Simulation summary

Task: estimate the rev-vdW-DF2 result for F absorbed interstitially just under the Si-terminated (111) surface of TiSi2 (C54) (axes a < b < c, the most weakly bound atom of an adsorbed layer of 10.3 F atoms/nm² (7 per cell), with the others left on the surface, most stable site 2.15 to 4.3 Å deep) (remark: this method missed its lab check on pure metals; the clean surface is partly reconstructed; the layer reconstructs the surface, and other reconstructions may be lower; metastable, as a structure with a displaced host atom lies lower).
Answer: energy referenced to fluorine adsorbed on the surface 4.04 eV

Task: estimate the r2SCAN+rVV10 on rescaled rev-vdW-DF2 geometries result for subsurface interstitial F under the Al/Sc-terminated Al3Sc(111) surface (the most weakly bound atom of an adsorbed layer of 10.3 F atoms/nm² (9 per cell), with the others left on the surface, most stable site up to 2.15 Å deep) (remark: the same calculation in rev-vdW-DF2 missed its lab check on pure metals; reference state: metastable, as a structure with a displaced host atom lies lower).
Answer: energy referenced to fluorine adsorbed on the surface 1.43 eV